First-principles data

Q: What does r²SCAN ΔSCF on r²SCAN+rVV10 geometries give for a C atom (bonded to 3 H and C; 1.8 Å above the adsorbate-free surface's top heavy atom) of intact adsorbed Hf(MeCp)2Me(OMe) on dried amorphous SiO2 substrate with exposed, strained silicon sites and 1.4 × 10¹⁴ free OH groups per cm² (θ = 0.69 nm⁻²) (remark: not checked against measurements; one small patch, and a learned potential made the glass; the surface is metastable, as it has a lower form)?
A: The core-level C 1s binding-energy shift (relative to C bonded to 3 H and C in gaseous Hf(MeCp)2Me(OMe)) is -0.08 eV, the initial-state part of the C 1s shift (relative to C bonded to 3 H and C in gaseous Hf(MeCp)2Me(OMe)) is 0.59 eV and the final-state (screening) part of the C 1s shift (relative to C bonded to 3 H and C in gaseous Hf(MeCp)2Me(OMe)) is -0.67 eV.

Q: What does HSE06-D3(BJ)//r²SCAN+rVV10 give for the reaction Zn(acac)2* → Zn vacancy + Zn(acac)2(g) at a top Zn atom (originally bonded to 4 F and 1 O) on fluorinated wurtzite ZnO(10-10), with 11.9 F per nm² (1.34 nm² cell) (remark: not checked against measurements; crowded by its periodic images; the surface is metastable, as it has a lower form)?
A: The desorption energy of the volatile etch product is 2.64 eV.

Task: estimate the ωB97X-D3(BJ) result for the homogeneous gas-phase protolytic reaction between SiHCl3 and CH3OH producing SiHCl2OCH3 and HCl.
Answer: entropy of activation at 298 K and 1 bar (singlet pathway, from separated reactants) -162.0 J/(mol K) and zero-point vibrational energy contribution to the enthalpy of activation from separated reactants along the singlet path -0.1 kJ mol⁻¹

Q: What does rev-vdW-DF2 give for C2H6 adsorbed on Co/Si-terminated CoSi(100) (remark: this method missed its lab check on binding energies)?
A: The ΔG of adsorption at 200 °C and a pressure of 10 Pa, harmonic adsorbate model is 0.65 eV, the ΔG of adsorption at 300 °C and a pressure of 10 Pa, harmonic adsorbate model is 0.86 eV and the ΔG of adsorption at 400 °C and a pressure of 10 Pa, harmonic adsorbate model is 1.06 eV.

Q: What does LAK ΔSCF on r²SCAN geometries give for an O atom (of a hydroxyl; neighbours Ga at 1.86 Å (which has 5 O), In at 2.14 Å (6 O), In at 2.61 Å (4 O); H at 1.006 Å; 1.01 Å from the defect) at interstitial H (charge -1; as a hydroxyl; nearest metals Ga at 2.3 Å, In at 2.4 Å, Ga at 2.6 Å, Zn at 2.6 Å and In at 2.6 Å) in amorphous 1:2:1 indium-gallium-zinc oxide (remark: a learned potential made the glass; metals trap two of the electrons, and in HSE06 such forms are almost never as stable as charge +1; includes a lasting rearrangement of the glass; without the cell's charged background, about 0.2 eV higher per unit of positive charge)?
A: The ΔBE(O 1s) relative to the O mean in the defect-free film is 1.08 eV.

Task: estimate the harmonic transition-state theory on r²SCAN+rVV10//rev-vdW-DF2 result for CH3CHC* → CH2CHC* + H* on Ru(0001) (remark: the same calculation in rev-vdW-DF2 missed its lab check on barriers).
Answer: log10 kf(200 °C) in s⁻¹ 6.7, log10 kf(300 °C) in s⁻¹ 7.8, log10 kf(400 °C) in s⁻¹ 8.5 and log10 of the backward rate constant in site⁻¹ s⁻¹ at 300 °C and unit coverages 4.6

Task: estimate the DFT-r2SCAN result for interstitial O in loosely packed, low-density amorphous InGaZnO4 (4.75 g/cm³) (site hosting a peroxide (O₂²⁻) unit at defect charge 0, one O lying 2.17 and 2.25 Å from two In atoms, the other 2.09 Å from Zn and 2.16 Å from In) (remark: a learned potential made the glass; not checked against measurements, and a related check on crystals missed; a single hole may be bound too weakly; one site in one model; includes a lasting rearrangement of the glass).
Answer: effective correlation energy U -0.35 eV

Task: estimate the CCSD(T)//ωB97X-D3(BJ) result for dissociative electron capture by AsN yielding As⁻ + N in the gas phase (parent molecule: arsenic mononitride) (remark: not checked against measurements).
Answer: 0 K thermochemical limit for the reaction 4.04 eV